DFT results

HSE06 + SOC gives ZnAg2SiTe4 (space group I-42m) a 600 K conductivity-to-relaxation-time ratio (undoped) of 0.0015 ×10¹⁸ per Ω m s and a 900 K conductivity-to-relaxation-time ratio (undoped) of 0.037 ×10¹⁸ per Ω m s.

r²SCAN+rVV10 and r²SCAN predicts that HgGeSe (space group P3m1) has a max. e31,f (clamped film) of 0.73 C m⁻² and an energy-harvesting figure of merit FOM_max of 4.6 GPa.

r2SCAN predicts that MgZn2BeO4 (space group I-42m) (at 600 K) has an a-axis lattice thermal conductivity of 13 W m-1 K-1, a κ_L along b of 13 W m-1 K-1 and a phonon thermal conductivity parallel to c of 11 W m-1 K-1.

r²SCAN+rVV10 predicts that Sn4SeS3 (space group Pm) (remark: without LO-TO splitting) has a highest phonon wavenumber at q = 0 (without LO–TO splitting) of 281 1/cm.

r²SCAN + SOC gives holes in Ag2GeS3 (space group Imm2) (remark: The undoped crystal's own electrons and holes change the coefficient by 10 μV/K or more up to 10¹⁹ per cm³ at 300 K, up to 10²⁰ at 600 K and up to 10²⁰ at 900 K, and the second set's often at heavier doping and lower temperature too. Those values, of which some even have their sign reversed, hang on the gap, and on giving electrons and holes the same relaxation time. r2SCAN usually makes a gap too narrow. HSE06 gives these bands a gap of 0.80 eV) a peak τ-scaled power factor σS²/τ at 300 K of 9.1 ×10¹⁰ W/(m K² s), a peak τ-scaled power factor σS²/τ at 600 K of 19 ×10¹⁰ W/(m K² s) and a peak τ-scaled power factor σS²/τ at 900 K of 23 ×10¹⁰ W/(m K² s).

PBEsol + SOC gives SnGaSr (space group P63/mmc) a ħω_p,a of 2.0 eV and a ħω_p,c of 2.0 eV.

HSE06 gives LiCsBr2 (space group P4/nmm) a high-frequency dielectric constant of 2.77, a n of 1.67, a Δn of 0.023, a reflectivity below the band gap of 0.062 and an electronic dipole polarizability of 11.5 Å³ per formula unit.

r²SCAN + SOC gives n-type carriers in CdCu2SiSe3S (space group Cm) (remark: The undoped crystal's own electrons and holes change the coefficient by 10 μV/K or more up to 10¹⁸ per cm³ at 900 K, and the second set's often at heavier doping and lower temperature too. Those values hang on the gap, and on giving electrons and holes the same relaxation time. r2SCAN usually makes a gap too narrow. HSE06 gives these bands a gap of 1.64 eV) an absolute Seebeck coefficient S(T = 900 K) at doping level N = 1e+18 cm⁻³ of -389 uV/K, an absolute Seebeck coefficient S(T = 900 K) at doping level N = 1e+19 cm⁻³ of -213 uV/K and an absolute Seebeck coefficient S(T = 900 K) at doping level N = 1e+20 cm⁻³ of -91 uV/K.

r2SCAN predicts that calcium orthostannate (space group Imma) has a high-frequency dielectric constant of 3.40, an ionic dielectric constant ε_ion of 5.99, a n of 1.84, a Δn of 0.094, a reflectivity below the band gap of 0.088 and an electronic dipole polarizability of 10.9 Å³ per formula unit.

r2SCAN predicts that ordered Mg0.5Hg0.5S (space group P3m1) (remark: signs depend on the cell's orientation) has a d15 of 18.9 pC/N, a d22 of -4.0 pC/N, a d31 of 5.4 pC/N and a d33 of -10.2 pC/N.

r2SCAN gives ordered W0.75Mo0.25 (space group Fm-3m) a root-mean-square displacement of W along one axis at 298 K of 0.047 Å and a root-mean-square displacement of Mo along one axis at 298 K of 0.048 Å.

r2SCAN predicts that Cu2Ca3O5 (space group Immm) has an atomic volume of 12 Å3/atom.